Computed values

2H-SiC [P63mc], started as wurtzite by PBE -> minimum optical phonon frequency ω_min at the Γ point (imaginary modes negative) 257.1 cm^-1, direction-averaged optical dielectric constant 7.078; vs expt.: electronic permittivity = 6.84 (2H, along c)
KAsO2 [Pbcm], biaxially strained by +2% in the (100) plane by PBEsol -> minimum optical phonon frequency ω_min at the Γ point (imaginary modes negative) 35.88 cm^-1, direction-averaged optical dielectric constant 3.190, static refractive index n(0) averaged over directions 1.786
Hf2CaBaO6 [P4/mmm] by MACE-MPA-0+D3(BJ) (machine-learned potential) -> minimum optical phonon frequency ω_min at the Γ point (imaginary modes negative) -133.5 cm^-1
In4PSb3 [P-4m2] by r2SCAN -> minimum optical phonon frequency ω_min at the Γ point (imaginary modes negative) 33.81 cm^-1
RbCs3ClI3 [R-3m] by MACE-MPA-0 (machine-learned potential) -> minimum optical phonon frequency ω_min at the Γ point (imaginary modes negative) -46.16 cm^-1
CuPt-ordered GaInSb2, biaxially strained by +2% in the (0001) plane by LDA -> minimum optical phonon frequency ω_min at the Γ point (imaginary modes negative) 35.72 cm^-1
Sn2AgMg2 [I4_1/amd] by SevenNet-0 (machine-learned potential) (remark: doubtful: it relaxed to a cell whose proportions differ from the given one's by over 8%) -> minimum optical phonon frequency ω_min at the Γ point (imaginary modes negative) 19.39 cm^-1
Al5ZnCu3Mn3 [P4mm] by PET-OMat-S (machine-learned potential) -> minimum optical phonon frequency ω_min at the Γ point (imaginary modes negative) 64.04 cm^-1
2H-GaAs, biaxially strained by -0.75% in the (0001) plane by RPBE -> minimum optical phonon frequency ω_min at the Γ point (imaginary modes negative) 56.62 cm^-1
AlN by BLYP -> minimum optical phonon frequency ω_min at the Γ point (imaginary modes negative) 244.4 cm^-1
GaN, +3% biaxial strain in (11-20), no Poisson relaxation by GFN1-xTB (tight binding) -> minimum optical phonon frequency ω_min at the Γ point (imaginary modes negative) 98.45 cm^-1
GeSi5N8 [Pm], -3.6% biaxial strain in the (100) plane by PBEsol -> minimum optical phonon frequency ω_min at the Γ point (imaginary modes negative) 141.6 cm^-1, direction-averaged optical dielectric constant 4.404, static refractive index n(0) averaged over directions 2.099
BiCd3SbAs2 [P-6m2] by PET-OMat-S (machine-learned potential) -> minimum optical phonon frequency ω_min at the Γ point (imaginary modes negative) -52.93 cm^-1
Ta2ZrC3 [P-3m1], ε_[0001] = +2.4%, uniaxial by PBEsol -> minimum optical phonon frequency ω_min at the Γ point (imaginary modes negative) 96.99 cm^-1
Pd3Pt2Fe3 [P-4m2] by EAM (force field) -> minimum optical phonon frequency ω_min at the Γ point (imaginary modes negative) 89.92 cm^-1
HfSiC2 [P6_3mc] by PET-MAD-S 1.6 (machine-learned potential) -> minimum optical phonon frequency ω_min at the Γ point (imaginary modes negative) 63.40 cm^-1
SrMg2N2 [P-3m1] by PET-OMat-S (machine-learned potential) -> minimum optical phonon frequency ω_min at the Γ point (imaginary modes negative) 132.9 cm^-1
Na6GeTe [P-6m2] by PET-OMat-S (machine-learned potential) -> minimum optical phonon frequency ω_min at the Γ point (imaginary modes negative) 31.37 cm^-1
R8 Si [R-3] by PBEsol -> minimum optical phonon frequency ω_min at the Γ point (imaginary modes negative) 119.5 cm^-1
Al2CuNi [P4mm] by MACE-MPA-0 (machine-learned potential) -> minimum optical phonon frequency ω_min at the Γ point (imaginary modes negative) 135.0 cm^-1
BiCs2PO4 [C2] by PET-OMat-S+D3(BJ) (machine-learned potential) -> minimum optical phonon frequency ω_min at the Γ point (imaginary modes negative) -280.9 cm^-1
SnMg2 [Fm-3m], cell parameters taken from Mg2Pb by PBE -> minimum optical phonon frequency ω_min at the Γ point (imaginary modes negative) 168.9 cm^-1
Si6GeSn5 [P3m1] by PBEsol -> minimum optical phonon frequency ω_min at the Γ point (imaginary modes negative) 32.37 cm^-1
SnO2 [P4_2/mnm], cell parameters taken from PbO2 by PBE -> minimum optical phonon frequency ω_min at the Γ point (imaginary modes negative) 120.6 cm^-1